Cl-terminated Si(111) (initially one Cl per surface Si) with 0.9 Cl atoms per nm² replaced by F, recoil ejection of F from the surface, kick along the outward normal to the F atom, which has 1 F-Si bond to the surface and lies 0.46 Å below the highest atom, 1.15 nm² cell at 0 K, one trajectory after a recoil of 6.7 eV by r2SCAN molecular dynamics → ΔE_pot(t = 6.87 fs) 1.73 eV, ΔE_pot(t = 15.3 fs) 3.46 eV, ΔE_pot(t = 24.22 fs) 4.48 eV, ΔE_pot(t = 37.98 fs) 5.32 eV, ΔE_pot(t = 55.1 fs) 5.74 eV, ΔE_pot(t = 71.22 fs) 5.82 eV